Simulation summary

Formula; Space group; Case; Functional; a-axis lattice thermal conductivity [W m-1 K-1]; b-direction phonon thermal conductivity k_ph [W m-1 K-1]; Phonon thermal conductivity parallel to c [W m-1 K-1]
F4MnV; P2_1/c, monoclinic; for T = 300 K; r²SCAN+U; 7.3; 6.2; 7.9